{"compound": "HfTiN2", "space_group": "Pmmn, No. 59", "system": "+3% equibiaxial strain in (001), other strain components zero", "method": "DFT-PBEsol", "mean nearest-neighbour (NN) spacing [angstrom]": 2.189, "shortest bond length from Ti to its first coordination sphere [angstrom]": 2.158, "distance from titanium to the furthest atom in its first coordination sphere [angstrom]": 2.252}
{"compound": "CdZn4O5", "space_group": "R3m, No. 160", "method": "SevenNet-0 (machine-learned potential)", "formation enthalpy [eV per atom]": -1.35}